Simulation summary

A neutral Ga-on-N antisite (1-fold site) in Ga5N2P2Sb in Cm (30-atom cell) was studied in r2SCAN meta-GGA (remark: doubtful: a label or description may not fit the structure that was computed), where its density of states within about 0.4 eV of the Fermi energy equals 0.126 states/eV per atom. Within HSE06 hybrid DFT, the (100) surface of AuSnSb2 in Cmmm (11.8 Å film) is found to have a work function of 4.11 eV. CoNi4Cu2 in C2/m was studied in PBEsol+DMFT, where its largest long-lived d-shell local moment in the paramagnetic state equals 1.168 μ_B, its max. instantaneous d moment equals 1.697 μ_B and its quasiparticle mass renormalisation equals 2.509. Within SevenNet-l3i5+D3(BJ) (machine-learned potential), InRhO3 perovskite is found to have a ΔHf of -1.12 eV/atom. The (001) surface of SrIr4In6 in I-42m (15.0 Å film) was studied in GGA-PBEsol, where its density of states within about 0.2 eV of the Fermi energy equals 0.706 states/eV per atom. Al2S2Te in I41md was studied in B1WC, where its atomic volume equals 24.7 Å³/atom. the VRh3Ga2(110) surface in P4/mmm (thickness t = 8.0 Å) was studied in GGA-PBEsol, where its work function equals 4.77 eV. As_Te (site 1 of 4) in Cd10SSe5Te4 in P1 (substituted fraction x = 1/8) was studied in r2SCAN meta-GGA, where its lattice parameter along the a axis equals 4.405 Å, its lattice parameter b equals 7.640 Å, its c lattice constant equals 18.33 Å, its avg. dopant–NN distance (4 neighbors) equals 2.598 Å and its relative change in mean atomic volume equals -1.217 %. Within EV93, As_Si in thortveitite (scandium disilicate) in C2/m (substituted fraction x = 1/8) is found to have a M_tot per cell of 1 μ_B and a largest single-site spin moment (m_max) of 0.256 μ_B. Within r2SCAN meta-GGA, As_W in WC-type tungsten mononitride (substituted fraction x = 1/18) is found to have a substitution energy E_sub of 2.18 eV. Within HISS, the Hf2Zn3(001) surface in Cmcm (thickness t = 4.2 Å) is found to have a calculated band gap of 0.00 eV. Ga4P2SbAs in Pm was studied in HSE06 hybrid DFT, where its calculated density equals 4.868 g/cc, its average nearest-neighbor distance ⟨dNN⟩ equals 2.412 Å, its lattice parameter along the a axis equals 6.597 Å, its lattice parameter b equals 4.003 Å, its c lattice constant equals 6.942 Å and its lattice angle β of the conventional cell equals 90.04 deg.